First-principles data

According to HSE06 on r2SCAN geometries, vacancy-mediated migration of tungsten in hafnium carbide (No. 225) (on Hf's site, paired with a vacancy of Hf) (remark: not checked against measurements; a lower path may be missing; a hybrid on so coarse a k-mesh is unreliable in a metal; activation energies built on it missed their lab check) has a migration barrier (in all three dimensions) of 6.54 eV and a top of the highest hop in which the guest moves (above the lowest guest-vacancy pair) of 6.54 eV.